Computed values

| crystal | space group | theory | remark | energy relative to the I4/mmm phase [meV atom⁻¹] |
|---|---|---|---|---|
| SnSe | P6<sub>3</sub>/mmc | RPA@r2SCAN | doubtful: it includes the strain energy of another functional's geometry | 44.57 |